Simulation summary

Calculations on the reaction O-AlMe2* + glycol → O-AlMe(OCH2CH2OH)* + CH4 (co-reactant's ligand exchange; following O-H* + AlMe3 → O-AlMe2* + CH4; the grafted Al is bonded to one O and one OH of the surface) on SiO2(101) (α-cristobalite, 4.9 single silanols/nm²) (1.63 nm² supercell) with rev-vdW-DF2//r2SCAN+rVV10 (remark: r2SCAN+rVV10 missed its lab check on barriers) yield an activation energy E_a measured from the adsorbed state of 0.70 eV, a transition state energy E_TS referenced to the non-interacting reactants of -0.54 eV and an E(TS) − E(adsorbed products) of 1.25 eV.
With r2SCAN+rVV10, we obtain for the etch step (*Si)2(*SiF)SiF + F(g) → (*Si)2SiF2 + *SiF• (F• breaking the Si-Si dimer bond; biaxially strained by +2%) on Si(100)(2×1)-F, one F atop each dimer atom (1.23 nm² surface cell) (remark: this method missed its lab check on barriers; no saddle was found; semilocal DFT tends to lower or remove radicals' barriers) an activation energy referenced to the starting configuration of the path of 0.00 eV.